[rMS-RPBEl] rhombohedral Pd2BaGe (11-20) surface (R-3m), 4.4 Å film: vacuum work function = 3.13 eV
[HSEsol] trigonal Ru6MoW (10-10) surface (P-3m1), 9.4 Å film: vacuum work function = 4.47 eV
[HISS+SOC] AuPdCa2, film, in (010) orientation,, about 9 Å thick (on the ordered crystal's own axes), with Zn for the outermost Au: vacuum work function = 3.11 eV
[PBEsol] Pt7Ni4 (P-1), (100) surface, 13.6 Å film: vacuum work function = 5.39 eV
[r2SCAN+rVV10] tetragonal Ga4Cr2Sc (101) surface (I4/mmm), 3.9 Å film (remark: doubtful: the cell's symmetry or starting geometry may have kept it from a lower structure): vacuum work function = 4.61 eV
[r2SCAN] Zr6S3Se8Cl, sheet, middle pair (remark: doubtful): vacuum work function = 4.98 eV
[LDA] tetragonal ZnRuHf2 (110) surface (P4/mmm), 13.6 Å film: vacuum work function = 4.44 eV
[PBEsol] tetragonal Mn3Ta2Hf (110) surface (P4/mmm), 8.6 Å film: vacuum work function = 4.66 eV
[r2SCAN+SOC] hexagonal AlCuLu (10-10) surface (P-62m), 18.1 Å film: vacuum work function = 3.49 eV
[MVS] tetragonal BiSnGa (110) surface (I4mm), 12.2 Å film: vacuum work function = 4.04 eV
[vdW-DF-cx] Mn2Fe (C2/c), (001) surface, 5.9 Å film (remark: doubtful): vacuum work function = 4.94 eV
[r2SCAN+SOC] Co2AlSi (P4/mmm), (110) surface, 3.8 Å film (remark: doubtful): vacuum work function = 4.83 eV
[vdW-DF2] monoclinic TiZrSe2Te2 (Pm), nanosheet, 2 layers: vacuum work function = 5.33 eV
[PBEsol] monoclinic Sn2Ga2In3 (100) surface (C2/m), 15.3 Å film: vacuum work function = 4.00 eV
[HSE06] Ba2Ag, (100) film, about 12 Å thick, with Zn for the outermost Ag: vacuum work function = 2.70 eV
[HISS] α2-AlTi3 (10-11) surface, 16.8 Å film: vacuum work function = 3.93 eV